Simulation summary

Crystal  Symmetry  Case  Functional  Remark  Result
pristine GaN(10-10)  -  surface Ga atom (bonded to 3 N; 0.3 Å below the surface's top heavy atom; one of 6 alike)  r2SCAN ΔSCF on r2SCAN+rVV10 geometries  its lab check passed, but had no case like this; its calibration, in a metal, may not carry over  core-level Ga 2p3/2 binding energy (from the vacuum level, calibrated to one measured line) 1122.21 eV
o-Hf0.5Zr0.5O2(100)/a-SiO2 heterostructure  -  Si atom (bonded to 4 O at 1.59 to 1.82 Å; 2.9 Å from the defect's centre; 6.1 Å into the amorphous SiO2 from the interface) at an O vacancy (charge +2; 4.6 Å into the amorphous SiO2 from the interface) in a stack  PBEsol ΔSCF on HSE06 geometries  atoms' shifts narrowly missed their lab check; one small model of the interface; the alloy is an ordered stand-in; atoms move off their sites; the frozen core made Si's shifts 12% too large in test molecules; not converged with the cell's size  core-level Si 2p binding-energy shift (relative to the mean line inside the amorphous SiO2 without the defect) 1.42 eV; initial-state part of the Si 2p shift (relative to the mean line inside the amorphous SiO2 without the defect) 1.47 eV
amorphous InGaZnO_x (In/Ga/Zn molar ratio 1/1/4)  -  Ga atom (bonded to 4 O at 1.81 to 1.88 Å), defect-free, quenched sample 1  LAK on r2SCAN geometries  such values missed their lab check; a learned potential made the glass  quadrupole coupling C_Q of ⁷¹Ga -8.0 MHz
amorphous InGaZnO4 generated with a cooling rate of 3 K/ps  -  O atom (bonded to 1 In, 1 Ga and 2 Zn; 2.87 Å from the defect) at an O vacancy holding two H (charge +2; as one H on metal and a hydroxyl; the missing O was bonded to 3 In and 1 Zn; nearest metals In at 2.1 Å, In at 2.1 Å, In at 2.6 Å, Zn at 2.7 Å and Ga at 3.2 Å)  DFT-r2SCAN  not checked against measurements; a learned potential made the glass; without the cell's charged background, about 0.2 eV higher per unit of positive charge; with the core hole its sign may differ  initial-state O 1s binding-energy shift (relative to its element's mean in the defect-free film) 0.30 eV; initial-state O 1s binding-energy shift (relative to the same atom without the defect) 0.14 eV
substitutional Hf on one Al site 4.0 Å below the Al-terminated Al3Ta(110) surface  -  -  RPBE on rescaled rev-vdW-DF2 geometries  the same calculation in rev-vdW-DF2 missed its lab check on pure metals  substitution energy (Hf taken from solid Hf, Al returned to solid Al) 0.66 eV
NiAl (nickel monoaluminide)  Pm-3m, #221  vacancy-mediated Ga diffusion, on Al's site, paired with a vacancy of Al  DFT-r2SCAN  -  Bader charge of Ga (in the lowest state) 0.07 e; magnetic moment of Ga (in the lowest state) 0.0 μB; relaxation volume (in the lowest state) -6.4 Å³; shortest Ga-Ni distance (in the lowest state) 2.48 Å; shortest Ga-Al distance (in the lowest state) 2.78 Å
isolated Al⁰–Ni⁰ atom pair  -  lowest electronic state found, the interaction energy over the bare nuclei's repulsion  scalar-relativistic r2SCAN  not checked against measurements  screening function (0.5 Å apart) 0.0685; screening function (0.6 Å apart) 0.0472; screening function (0.7 Å apart) 0.0331; screening function (0.8 Å apart) 0.0224; screening function (0.9 Å apart) 0.0149; screening function (1 Å apart) 0.00980
interstitial O2 in a-InGaZnO with In:Ga:Zn = 1:1:2  -  at a site beside a void where it rests at charge 0 as a triplet O2 molecule, with O bonded to no metal, and O bonded to no metal, Fermi level at the conduction band minimum, against O2 gas  HISS  a learned potential made the glass; not checked against measurements, and a related check on crystals missed; without dispersion; one site in one model  formation energy (charge 0) 0.64 eV
Sr-doped m-Hf0.5Zr0.5O2 (P21/c), 3.12 cat% Sr, with 1.56% compensating O vacancies  -  clamped to the polar phase's (001) plane at 0% biaxial strain, in its own lowest orientation, one quasi-random Zr16Hf15SrO63 cell  r2SCAN+rVV10  -  mean Bader charge of Sr 1.59 e; mean Bader charge of Hf 2.72 e; mean Bader charge of Zr 2.68 e; mean Bader charge of O -1.35 e
free-standing (001) slab of tetragonal (P42/nmc) ZrO2 with 3 cation layers  -  indexed on a 3.6 × 3.6 × 5.2 Å cell, bare  r2SCAN+rVV10  not checked against measurements  mean cation Bader charge in cation layer 1 (counted from the surface, mean of both faces) 2.60 e; mean cation Bader charge in cation layer 2 (counted from the surface, mean of both faces) 2.66 e
Cu at the Σ7 (21-30)[0001] STGB of Ru (hcp)  -  substituting for Ru, 1.64 solute atoms per nm²  DFT-r2SCAN  -  shortest Cu-Ru distance 2.39 Å; Bader charge of the Cu solute 0.01 e; expansion normal to the boundary, relative to the clean one -0.08 Å
TiSi (titanium monosilicide)  Pnma, #62  free-standing 0.18 nm thick (010) film, 1 atomic layer  DFT-r2SCAN  partly reconstructed from the ideal cut; magnetic here, unlike the bulk, perhaps spuriously; functionals differ widely on its moments  density of states at the Fermi level (broadened, with the Fermi level inside its gap) 0.0863 states/(eV atom)